DFT results

With PBEsol, we obtain for GaRhZn₂ [P6₃/mmc] an elastic stiffness constant C33 of 177.9 GPa, an elastic stiffness constant C44 of 34.84 GPa, a ν (Hill average) of 0.357, a longitudinal sound velocity v_l (polycrystalline) of 4.728 km/s, a polycrystalline transverse sound velocity of 2.230 km/s and a Debye temperature from elastic constants of 303.6 K.
With ωB97X, we obtain for chalcopyrite ZnSnN2 [I-42d] a volume of 13.6 Å³ per atom.
With TM, we obtain for ScTi₂Zn₆ [P6/mmm] a volume of 15.2 Å³ per atom.
Calculations on Al₂O₄Zn spinel ((110) plane strained biaxially by -3%, remaining dimensions unchanged) with PET-MAD-S 1.6 (machine-learned potential) yield a strain energy per atom of 26.67 meV/atom and a ⟨σ_∥⟩ (tension positive) of -16.14 GPa.
Calculations on Ag₂CoCuN₂Sr₄ [I4/mmm] with BEEF-vdW yield a formation energy per atom of -0.36 eV/atom.
With PET-OMat-S+D3(BJ) (machine-learned potential), we obtain for In3Ga2Al2P7 [R3m] a lowest zone-center optical phonon frequency (negative if imaginary) of 34.26 cm⁻¹, an orientation-averaged phonon thermal conductivity at 300 K of 25.98 W m-1 K-1, a lattice thermal conductivity κ_⊥ (normal to c) at 300 K of 30.27 W m-1 K-1, a κ_ph ∥ c at 300 K of 17.42 W m-1 K-1 and an isotopically pure lattice thermal conductivity κ_pure at 300 K, averaged over x, y and z of 26.37 W m-1 K-1.
With PET-OMat-S (machine-learned potential), we obtain for BeS₂Zn [P-4m2] (under an applied pressure of 6 GPa) a volume of 16.1 Å³ per atom.
With PBEsol, we obtain for Al₄BiNP₂ [Pmm2] (using the Ga₄NP₂Bi cell parameters) an electronic DOS in a window of about ±0.2 eV centered on the Fermi energy of 0.296 states/eV per atom.
Calculations on AlS₃Si [P-31m] with r2SCAN yield a volume of 19.3 Å³ per atom.
Calculations on Ag₂AlS₄Sb [I-4] with PBEsol (remark: without LO-TO splitting) yield a highest optical phonon frequency at Γ of 401 cm⁻¹.
With PBEsol, we obtain for Al₅N₆Sc [P3m1] ((0001) plane strained biaxially by +3%, remaining dimensions unchanged) a strain energy per atom of 26.47 meV/atom and a ⟨σ_∥⟩ (tension positive) of 12.18 GPa.
Calculations on Ag₂HgSe₂SnTe₂ [Fmm2] with r2SCAN yield a formation energy per atom of -0.23 eV/atom.